Calculated properties

α-cristobalite SiO2(101) with 2.4 OSiMe3 and 2.4 OH per nm², C atom (in C5H2F6O2; bonded to H and 2 C) of reacted hexafluoroacetylacetone (enol) (turned into C6H5F6O2 (with CH3 from the slab, on Si)), coverage 0.61 per nm²; PBEsol ΔSCF on r2SCAN+rVV10 geometries (remark: not checked against measurements; one of several forms of this termination; other products may be lower); C 1s BE shift from C bonded to H and 2 C in Hhfac vapor: -2.25 eV
bare RuAl(110), C atom (bonded to 3 H and C; one of 2 alike) of intact adsorbed tricarbonyl(2,3-dimethylbutadiene)ruthenium, coverage 1.00 per nm²; PBEsol ΔSCF on r2SCAN+rVV10 geometries (remark: not checked against measurements; at best metastable, as a reacted form is lower; the hole is probably overscreened in this small cell; a charge-transfer final state, so the main line may lie higher); core-level C 1s binding-energy shift (relative to C bonded to 3 H and C in gaseous Ru(dmbd)(CO)3, after adding the adsorbate-free surface's work function): -1.30 eV
ZrO2(-111) (monoclinic, clean surface), C atom (in C3H9Si; bonded to 3 H and Si; one of 3 alike) of reacted SiMe3Cl (split into C3H9Si (on O) and Cl (on Zr)), surface concentration Γ = 0.75 nm⁻²; r2SCAN ΔSCF on r2SCAN+rVV10 geometries (remark: not checked against measurements; other products may be lower); C 1s core-level shift with respect to C bound to 3 H and Si in gaseous trimethylchlorosilane: -0.77 eV; initial-state part of the C 1s shift (relative to C bonded to 3 H and Si in gaseous SiMe3Cl): 0.28 eV; final-state (screening) part of the C 1s shift (relative to C bonded to 3 H and Si in gaseous SiMe3Cl): -1.05 eV
bare AlN(10-10), C atom (in CF; bonded to F, and to N and Al of the surface) of reacted CF2 (split into CF (on Al and N) and F (on Al)), coverage 1.08 per nm²; PBEsol ΔSCF on r2SCAN+rVV10 geometries (remark: not checked against measurements; other products may be lower; less sure, as electrons probably drifted into a level that the hole pulls down); C 1s CLS relative to C coordinated to 2 F in an isolated CF2 molecule: -6.26 eV
Si(110) surface with each outermost Si atom capped by one H atom, C atom (in C2H5O2; bonded to H, 2 O and C) of reacted acetic acid (turned into C2H5O2 (with H from the slab, on Si)), surface concentration Γ = 0.80 nm⁻²; HSE06 ΔSCF on r2SCAN+rVV10 geometries (remark: not checked against measurements; other products may be lower); C 1s binding energy minus that of C bonded to 2 O and C in gaseous AcOH: -2.81 eV
diamond (C), interstitial O (O(i)), charge 0, atom: C with 4 C at 1.46 to 1.55 Å, 3.2 Å from the defect; PBEsol ΔSCF on r2SCAN geometries (remark: such values missed their lab check); change in carbon 1s binding energy from its perfect-crystal value: -0.25 eV
clean α-Al2O3(0001) slab, C atom (in C4H10AlO; bonded to H, O and 2 C) of reacted AlMe2(OiPr) (split into C4H10AlO (on Al and O) and CH3 (on Al)), surface concentration Γ = 0.73 nm⁻²; HSE06 ΔSCF on r2SCAN+rVV10 geometries (remark: not checked against measurements; other products may be lower); C 1s binding energy shift relative to C bonded to H, O and 2 C in gas-phase AlMe2(OiPr): 0.20 eV
amorphous HfO2 with 6.7 F per nm², C atom (bonded to H, N and C; one of 2 alike) of intact adsorbed pyridine, coverage 0.84 per nm²; r2SCAN ΔSCF on r2SCAN+rVV10 geometries (remark: not checked against measurements; one small patch, and a learned potential made the glass; the surface is metastable, as it has a lower form); core-level C 1s binding-energy shift (relative to C bonded to H, N and C in gaseous pyridine): 0.27 eV; initial-state part of the C 1s shift (relative to C bonded to H, N and C in gaseous pyridine): 1.55 eV; final-state (screening) part of the C 1s shift (relative to C bonded to H, N and C in gaseous pyridine): -1.28 eV
Mo(110) surface with a 1/2 ML (2×1) oxygen overlayer in threefold sites, C atom (bonded to 3 H and C; one of 2 alike) of intact adsorbed ZnEt2, surface concentration Γ = 0.89 nm⁻²; RPBE ΔSCF on r2SCAN+rVV10 geometries (remark: not checked against measurements; at best metastable, as a reacted form is lower); shift in carbon 1s binding energy from that of C bonded to 3 H and C in diethylzinc (DEZ) vapor, once the pre-adsorption surface work function is added: -1.53 eV
pristine ruthenium (0001) substrate, C atom (bonded to 3 H and C) of intact adsorbed MeCHO, surface concentration Γ = 0.99 nm⁻²; r2SCAN ΔSCF on r2SCAN+rVV10 geometries (remark: not checked against measurements; at best metastable, as a reacted form is lower); core-level C 1s binding-energy shift (relative to C bonded to 3 H and C in gaseous MeCHO, after adding the adsorbate-free surface's work function): -1.89 eV; initial-state part of the C 1s shift (relative to C bonded to 3 H and C in gaseous MeCHO, after adding the adsorbate-free surface's work function): 0.69 eV; final-state (screening) part of the C 1s shift (relative to C bonded to 3 H and C in gaseous MeCHO, after adding the adsorbate-free surface's work function): -2.58 eV
N-incorporated SiO2 on the polar surfaces of 4H-SiC, C atom (bonded to 2 O at 1.37 to 1.39 Å and 2 Si at 1.90 to 1.92 Å; bonded to the added O; 0.5 Å into the 4H-SiC from the interface at the C face (000-1) of 4H-SiC) at interstitial O (charge 0; 0.5 Å into the 4H-SiC from the interface at the C face (000-1) of 4H-SiC) in a stack; r2SCAN ΔSCF on HSE06 geometries (remark: atoms' shifts narrowly missed their lab check; one small model of the interface; a lower structure may be missing); change in the same atom's C 1s binding energy on introducing the defect: 1.55 eV
4H-SiC, C vacancy defect (Vac(C)), 4H polytype, charge -2, on the C site with 4 Si at 1.89 Å, atom: C with 4 Si at 1.85 to 2.14 Å, 3.0 Å from the defect; PBEsol ΔSCF on r2SCAN geometries (remark: such values missed their lab check); ΔE_B(C 1s) relative to the same site in the perfect lattice: -1.25 eV; C 1s XPS chemical shift vs. the mean of all carbon sites in the defect-free crystal: -1.23 eV
bare InP(110), C atom (bonded to 3 H and C) of intact adsorbed acetic acid, coverage 0.68 per nm²; HSE06 ΔSCF on r2SCAN+rVV10 geometries (remark: not checked against measurements); C 1s binding energy minus that of C bonded to 3 H and C in gaseous AcOH: -0.80 eV
pristine tungsten (110) substrate, C atom (bonded to H, O and C, and to 2 W of the surface) of intact adsorbed MeCHO, surface concentration Γ = 0.88 nm⁻²; PBEsol ΔSCF on r2SCAN+rVV10 geometries (remark: not checked against measurements); core-level C 1s binding-energy shift (relative to C bonded to H, O and C in gaseous MeCHO, after adding the adsorbate-free surface's work function): -3.26 eV
bare MgO(100), C atom (bonded to 3 H and In; one of 3 alike) of intact adsorbed InMe3, coverage 0.71 per nm²; r2SCAN ΔSCF on r2SCAN+rVV10 geometries (remark: not checked against measurements); chemical shift ΔE_b of the C 1s core level relative to C with 3 H and one In as bonded neighbours in an isolated In(CH3)3 molecule: -1.35 eV; initial-state part of the C 1s shift (relative to C bonded to 3 H and In in gaseous InMe3): -0.38 eV; final-state (screening) part of the C 1s shift (relative to C bonded to 3 H and In in gaseous InMe3): -0.97 eV
bare NiAl(110), C atom (in CH3; bonded to 3 H, and to Al and 2 Ni of the surface) of reacted InMe3 (split into C2H6In (on Al and Ni) and CH3 (on Al and Ni)), coverage 1.08 per nm²; PBEsol ΔSCF on r2SCAN+rVV10 geometries (remark: not checked against measurements; other products may be lower); ΔBE(C 1s) vs. C bonded to 3 H and In in InMe3(g) (adsorbate-free surface work function added): -0.50 eV
p(2×2)-O/Ir(111) (0.25 ML, fcc hollow), C atom (bonded to O and Co, and to Ir of the surface) of intact adsorbed CoCp(CO)2, surface concentration Γ = 0.98 nm⁻²; RPBE ΔSCF on r2SCAN+rVV10 geometries (remark: not checked against measurements; partly dissociated, with a bond stretched by over 18%; at best metastable, as a reacted form is lower; a bond of the surface opens); XPS chemical shift of C 1s from C bonded to O and Co in gas-phase cyclopentadienylcobalt dicarbonyl, with the work function of the surface before adsorption added: -1.48 eV
clean (010)-oriented NiSi surface (Pnma convention, b shorter than a and c), C atom (bonded to 2 O and C, and to Si of the surface) of intact adsorbed CF3COOH, surface concentration Γ = 0.89 nm⁻²; RPBE ΔSCF on r2SCAN+rVV10 geometries (remark: not checked against measurements; the thin slab distorts; the surface is metastable, as it has a lower form; at best metastable, as a reacted form is lower); vacuum-referenced C 1s binding-energy shift (work function of the adsorbate-free surface added) vs. gas-phase CF3COOH (C bonded to 2 O and C): -4.29 eV
pristine hexagonal La2O3(0001), C atom (in C2H6N; bonded to 3 H and N) of the adsorbed product of the step SiMe3(NMe2) → SiMe3* + NMe2*, surface concentration Γ = 0.83 nm⁻²; PBEsol ΔSCF on r2SCAN+rVV10 geometries (remark: not checked against measurements; the product may have lower forms; a little less sure, as it converged slowly); C 1s core-level shift relative to C bonded to 3 H and one N in gas-phase SiMe3(NMe2): -1.46 eV
bare amorphous InGaZnO4 substrate, C atom (bonded to O and Mo; one of 6 alike) of intact adsorbed Mo(CO)6, surface concentration Γ = 0.86 nm⁻²; PBEsol ΔSCF on r2SCAN+rVV10 geometries (remark: not checked against measurements; one small patch, and a learned potential made the glass); core-level C 1s binding-energy shift (relative to C bonded to O and Mo in gaseous hexacarbonylmolybdenum): -0.30 eV
pristine CoSi2(111) terminated by a complete Si–Co–Si triple layer, C atom (bonded to 3 H and C; C-C 1.48 Å) of intact adsorbed acetylacetone (enol), surface concentration Γ = 0.91 nm⁻²; PBEsol ΔSCF on r2SCAN+rVV10 geometries (remark: not checked against measurements); core-level C 1s binding-energy shift (relative to C bonded to 3 H and C in gaseous Hacac, 1.49 Å from its heavy neighbour, after adding the adsorbate-free surface's work function): -0.86 eV
pristine rhodium (111) substrate, C atom (in CO; bonded to O, and to 3 Rh of the surface) of reacted COS (split into CO (on Rh) and S (on Rh)), surface concentration Γ = 1.01 nm⁻²; r2SCAN ΔSCF on r2SCAN+rVV10 geometries (remark: not checked against measurements; other products may be lower); binding-energy shift ΔE_b of the C 1s photoemission peak after adding the work function of the surface without adsorbates, taking C attached to O and S in gas-phase COS as zero: -5.04 eV; initial-state part of the C 1s shift (relative to C bonded to O and S in gaseous COS, after adding the adsorbate-free surface's work function): -1.00 eV; final-state (screening) part of the C 1s shift (relative to C bonded to O and S in gaseous COS, after adding the adsorbate-free surface's work function): -4.04 eV